DFT results

GGA-PBEsol predicts that MnNi2 (P21/m) (uniaxially strained by +3% along [100]) has a magnetization M of 0.00 Bohr magnetons per atom. r2SCAN+rVV10 gives NiCu6Al7 (P2/m) (remark: doubtful) a density of states within about 0.4 eV of the Fermi energy of 0.210 states/eV per atom. PET-OMat-S+D3(BJ) (machine-learned potential) gives C2Cl4N3P (Cmcm) (+1.5% biaxial strain in the (010) plane, other dimensions held) a strain energy per atom of 0.516 meV per atom and an average in-plane stress (σxx + σyy)/2 (tensile > 0) of 0.266 GPa. GGA-PBEsol predicts that Hg4Zn2S3Te3 (P3m1) (at 1.5 gigapascals) has an average volume per atom of 26.9 A^3/atom.